* gaseous HfO(OH)2⁺, doublet, cation of: dihydroxooxohafnium: ωB97X-D3(BJ) shortest Hf-O distance (center to ligand) 1.867 Å, longest Hf-O distance (center to ligand) 1.953 Å, smallest O-Hf-O angle 108 degrees, largest O-Hf-O angle 118 degrees
* HF2⁻-mediated Si–Sn bond scission in the SiGeSn model cluster SiH3-SnH3 in water, associative pathway, 3 additional explicit waters, etchant concentration 1 mol/L: r2SCAN-D4/SMD//B3LYP-D4 (remark: this method missed its lab check; the change with temperature is unreliable) log10 of the Eyring rate per bond in s⁻¹ (80 °C, 1 mol/L of etchant) 3.4
* molybdenum substituted for one ruthenium atom 2.2 Å beneath the CsCl-type RuSi(110) surface terminated by both ruthenium and silicon: rev-vdW-DF2 (remark: this method missed its lab check on pure metals) substitution energy (Mo taken from solid Mo, Ru returned to solid Ru) 1.41 eV, segregation energy (from the like site 4.2 Å deep, negative if this site is favored) 0.31 eV
* gallium(III) nitride (GaN), Ge_N center, overall spin moment 3 μB when the defect charge is +2, 2 μB when it is +1, metastable arrangement when it is +1: DFT-r2SCAN (remark: such energies were too low in their lab check) vertical emission energy if radiative (electron capture at charge +2) 1.54 eV, vertical photoionization energy (hole release from charge +2) 0.83 eV
* bixbyite yttria, Cl_O center, ground-state configuration in each charge state: DFT-HSE06 (remark: the supercell may bias an open shell's anisotropy; not checked against measurements) transition level above the valence band top at a hydrostatic volume change of -1.5% (+1/0) 4.937 eV, transition level above the valence band top at a hydrostatic volume change of +1.5% (+1/0) 4.875 eV, transition level above the valence band top at -2% biaxial strain in the (001) plane in the most favourable orientation (+1/0) 4.919 eV, transition level above the valence band top at +2% biaxial strain in the (001) plane in the most favourable orientation (+1/0) 4.807 eV, transition level above the valence band top at -1% strain under uniaxial stress along [110] in the most favourable orientation (+1/0) 4.921 eV, transition level above the valence band top at +1% strain under uniaxial stress along [110] in the most favourable orientation (+1/0) 4.887 eV
* restructured bare (010)-oriented beta-Ga2O3 surface after exchanging 2.9 × 10¹⁴ O atoms/cm² for 2 F apiece, cell area 1.37 nm²: RPBE//r2SCAN+rVV10 (remark: a rebuilt layer, which a real surface needn't reach) shift of the vacuum level from the unmodified surface (against the potential deep in the slab) -0.86 eV
* gaseous SiMe2Br2, name: dibromodimethylsilane: ωB97M-V without VV10//ωB97X-D3(BJ) (remark: not checked against measurements) mean static electronic polarizability 13.8 Å³
* polar orthorhombic (Pca21) ZrO2 with Ga on 6.25% of the cation sites and compensating vacancies on 1.56% of the O sites, stress-free, one quasi-random Zr30Ga2O63 cell: DFT-PBEsol mean static permittivity (at fixed strain) 29.5, static permittivity along the long axis a (at fixed strain) 22.6, static permittivity along b (at fixed strain) 29.5, static permittivity along the polar axis c (at fixed strain) 36.4
* cubic boron arsenide (BAs) (space group F-43m), under [111] uniaxial tensile stress: DFT-r2SCAN transverse strain (along [1-10], at 1% tensile strain) -0.1 %, transverse strain (along [1-10], at 2.5% tensile strain) -0.2 %, transverse strain (along [1-10], at 5% tensile strain) -0.4 %, transverse strain (along [1-10], at 7.5% tensile strain) -0.5 %, transverse strain (along [1-10], at 10% tensile strain) -0.6 %, transverse strain (along [1-10], at 12.5% tensile strain) -0.6 %
* isolated neutral Ca–In diatomic system, lowest electronic state found, unrestricted calculation: scalar-relativistic r2SCAN (remark: spin-contaminated, so the true ground state's may differ) net number of unpaired spins (2.8 Å apart) 1
* 4H-SiC(0001), with one H on each top Si atom, reaction Si-H* + MoO2Cl2 → Si-MoO2Cl* + HCl (ligand exchange on a hydrogen-ended surface), 0.98 nm² cell: r2SCAN+rVV10 (remark: on the hexagonally stacked one of this polytype's two terraces; the saddle covers only part of the step) H-Cl distance at the transition state (a bond that the reaction forms) 2.67 Å, Mo-Si distance at the transition state (a bond that the reaction forms) 3.04 Å, Si-H distance at the transition state (a bond that the reaction breaks) 1.70 Å, Mo-Cl distance at the transition state (a bond that the reaction breaks) 2.29 Å, lower bound on the transition state's imaginary frequency 191 cm-1
* SiO2 glass of ordinary density modelled by the bond-switching method, one triplet O2 molecule, one supercell's bottleneck, ring window of 7 Si + 7 O atoms, centered 2.46 Å from the nearest atom of the guest-free host, minimum contact distance d(O–O) = 2.52 Å: rev-vdW-DF2 on r2SCAN+rVV10 geometries (remark: the same calculation in r2SCAN+rVV10 missed its lab check on average over such films; the glass is a bond-switching model; the search can miss sites where the gas takes an electron or reacts; a structure isn't fully relaxed) barrier to diffusion (highest point of the easiest path through the glass, relative to the lowest site) 0.78 eV
* Ti5Si3 (space group P63/mcm), Co migration by the interstitial mechanism: DFT-r2SCAN (remark: not checked against measurements) migration barrier (along [001]) 0.52 eV, upper bound on the migration barrier (in all three dimensions) 2.28 eV, solution energy at the highest saddle (against bulk Co) 1.22 eV
* alpha-aluminum oxide (space group R-3c), (Si_Al + Si_Al) complex, charge -2, atom: Si with 3 O at 1.89 Å, 1 Si at 2.17 Å and 1 Al at 2.45 Å, part of the defect: DFT-r2SCAN (remark: leaves out electrons in basins with no nucleus) Bader charge of Si (ground state) 1.51 e
* gas-phase dissociative ionization e⁻ + iPrOH → iPr⁺ + OH + 2 e⁻, parent molecule: isopropanol: PBE0-D3(BJ)//ωB97X-D3(BJ) thermochemical threshold energy at 0 K 11.22 eV
* formation of the V(OH)⁺/OH⁻ ion pair in electron collisions with free V(OH)2 molecules: r2SCAN-D4//ωB97X-D3(BJ) (remark: not checked against measurements) thermochemical threshold energy at 0 K 10.38 eV
* the aqueous cleavage of the Si-N bond of Si(NH2)2(OH)-NHSiH3 (a cluster model of silicon nitride) by H3PO4, 3 further explicit waters, etchant at 1 mol/L, associative path: LC-ωPBE-D3(BJ)/SMD//B3LYP-D4 (remark: this method missed its lab check; probably overstates the barrier, as another protonated group would leave first; ωB97M-V's Si-N barriers are far below those from measured etch rates) Gibbs energy barrier at 25 °C (largest rise from the reactants or any minimum reached first, even off the path) 52.3 kJ/mol, log10 of the Eyring rate per bond in s⁻¹ (25 °C, 1 mol/L of etchant) 3.6
* reaction AlCpI* → Al(Cp)* + I* on Al/Ni-terminated NiAl(110): harmonic transition-state theory on rev-vdW-DF2 (remark: this method missed its lab check on barriers; no saddle was found on the path) log10 of the forward rate constant in s⁻¹ (200 °C) 13.0, log10 of the forward rate constant in s⁻¹ (300 °C) 13.0, log10 of the forward rate constant in s⁻¹ (400 °C) 13.1, log10 of the backward rate constant in s⁻¹ (300 °C, per site at unit coverages) 8.8
* amorphous InGaZnO4 generated with a cooling rate of 270 K/ps, O atom (bonded to 2 In and 2 Zn; 3.79 Å from the defect) at interstitial H (charge -1; as a hydroxyl; nearest metals Zn at 2.4 Å, Ga at 2.4 Å, Ga at 2.8 Å, Ga at 3.4 Å and Ga at 3.6 Å): HSE06 on r2SCAN geometries (remark: such values missed their lab check; a learned potential made the glass; metals trap two of the electrons, and in HSE06 such forms are almost never as stable as charge +1; includes a lasting rearrangement of the glass) quadrupole coupling C_Q of ¹⁷O -2.79 MHz
* Pca21-phase HfO2 in which Zr fills adjacent cation planes normal to a in turn, on 50% of the cation sites, relaxed lattice, Hf16Zr16O64 simulation cell: r2SCAN+rVV10 volume per cation site 33.49 Å³, mean polar displacement of the anions from their fluorite sites 0.288 Å
* aqueous equilibrium [Si(C6H4O2)(OH)3]⁻ + C6H6O2 ⇌ [Si(C6H4O2)2(OH)]⁻ + 2 H2O, ligand, in any protonation state: catecholate: ωB97M-V/SMD//B3LYP-D4 with 12 explicit outer waters plus a DLPNO-CCSD(T) correction found without them (remark: not checked against measurements, and ωB97M-V/SMD's mean absolute error on binding constants is 1.8 log units) log10 of the equilibrium constant at 25 °C 3.5
* Re3B (space group Cmcm), r2SCAN structure, axes a < c < b: r2SCAN+SOC ballistic conductance per area (across the (001) plane) 0.734 ×10¹⁵ S/m², ballistic conductance per area (across the (100) plane) 0.859 ×10¹⁵ S/m², ballistic conductance per area (across the (010) plane) 0.461 ×10¹⁵ S/m², ballistic conductance per area (across the (110) plane) 0.833 ×10¹⁵ S/m², ballistic conductance per area (across the (101) plane) 0.871 ×10¹⁵ S/m², ballistic conductance per area (across the (011) plane) 0.679 ×10¹⁵ S/m²
* an isolated pair of neutral V and Y atoms, lowest electronic state found, relative to the separate atoms: scalar-relativistic PBE0 (remark: not checked against measurements) interaction energy (0.6 Å apart) 867.8 eV, interaction energy (0.7 Å apart) 517.4 eV, interaction energy (0.8 Å apart) 308.1 eV, interaction energy (0.9 Å apart) 185.8 eV, interaction energy (1 Å apart) 116.5 eV, interaction energy (1.1 Å apart) 72.65 eV
* electron-impact fragmentation of TiF4(NH3) gas into the anion TiF4⁻ and the cation NH3⁺: B2GP-PLYP-D3(BJ)//ωB97X-D3(BJ) (remark: not checked against measurements) thermochemical threshold energy at 0 K 9.19 eV
* cubic rhodium aluminide (RhAl) (space group Pm-3m), randomly placed Cu atoms on Al sites, 24% of Al sites, equivalent to 11.8 per 100 total lattice sites: r2SCAN on PBEsol geometries rough share of the projected density of states at the Fermi level (on Rh) 84 %, rough share of the projected density of states at the Fermi level (on Al) 1 %, rough share of the projected density of states at the Fermi level (on Cu) 16 %
* ε-HfH2 (space group I4/mmm): optB88-vdW//rev-vdW-DF2 (remark: not checked against measurements) harmonic free energy of formation at 200 °C (from solid Hf and H2 gas at 1 bar) -0.246 eV/atom, harmonic free energy of formation at 300 °C (from solid Hf and H2 gas at 1 bar) -0.197 eV/atom, harmonic free energy of formation at 400 °C (from solid Hf and H2 gas at 1 bar) -0.147 eV/atom
* excess Ru atom in non-crystalline Zn2SiO4, charge state +4, ground-state site in each structural model, averaged over models: DFT-r2SCAN (remark: this method missed its lab check; a learned potential made the glass) distance from Ru to its nearest atom 1.89 Å
* SiHCl2/CoSi2(111) (Si-terminated): r2SCAN+rVV10//rev-vdW-DF2 (remark: the same calculation in rev-vdW-DF2 missed its lab check) formation energy (against HCl(g), SiH4(g) and H2(g)) -2.80 eV
* solid B3N3H12 (SMILES [BH2-]1[NH2+][BH2-][NH2+][BH2-][NH2+]1), molecular crystal, space group Pbcm, 4 formula units per primitive cell: r2SCAN-D4//rev-vdW-DF2 (remark: the same calculation in rev-vdW-DF2 missed its lab check on differences between like compounds) static sublimation energy (no vibrations) 116.3 kJ/mol, sublimation enthalpy at 298 K 111.7 kJ/mol, D4 dispersion part of the static sublimation energy 31.0 kJ/mol
* rhodium metal (Rh), vacancy-mediated vanadium diffusion on the Rh sublattice, path: the lowest for long-range travel: RPBE (remark: a rival form or path lies close; the same calculation in PBEsol missed its lab check) lowest principal value of the saddle's elastic dipole less the ground state's orientation average (positive if it expands the crystal) 1.3 eV, middle principal value of the saddle's elastic dipole less the ground state's orientation average (positive if it expands the crystal) 1.4 eV, highest principal value of the saddle's elastic dipole less the ground state's orientation average (positive if it expands the crystal) 10.6 eV
* H-terminated Ge(110) (one H per surface Ge atom), etch step (*Ge)(*GeH)2GeH + HF(g) + H2O(g) → (*Ge)(*GeH)2GeF + H2(g) + H2O(g) (HF replacing H, with H2O as the proton's relay), in-plane cell area of 1.36 nm²: r2SCAN+rVV10 (remark: this method missed its lab check on barriers) activation barrier (from the adsorbed state) 1.42 eV, transition-state energy (relative to the separated reactants) 0.73 eV, reverse barrier (from the adsorbed products) 1.52 eV
* Ru(C2H5)(CO)2* fragmentation step giving Ru(CO)2* + C2H5* on an Ru(0001) slab: harmonic transition-state theory on RPBE//rev-vdW-DF2 log10 of the forward rate constant in s⁻¹ (200 °C) 3.3, log10 of the forward rate constant in s⁻¹ (300 °C) 5.1, log10 of the forward rate constant in s⁻¹ (400 °C) 6.4, log10 of the backward rate constant in s⁻¹ (300 °C, per site at unit coverages) 9.9